First-principles data

When In3C2 (R-3m) is calculated with PBEsol, the density of states within about 0.2 eV of the Fermi level is 0.462 states/eV per atom.